compound; space group; system; theory; remark; result
SnMoS4; #160; -; HSE06+D3(BJ); -; volume 18.8 Å³ per atom
CuMnAs; #129; (001) biaxial strain, ε = -3%; PBEsol; not the ground state; lowest optical phonon at the zone centre (negative if imaginary) 81.61 cm⁻¹